| formula | space group | system | method | remark | result |
|---|---|---|---|---|---|
| IrFe4Ru4 | I4/mmm | - | r²SCAN | - | net magnetic moment 1.24 μB/atom |
| ScZr4Ni5Sn5 | R3m | neutral missing zirconium atom (site 4 of 4), 45-atom host supercell, chemical potentials taken from the elemental phases | HSE06 | doubtful: it includes the strain energy of another functional's geometry | formation energy 5.47 eV |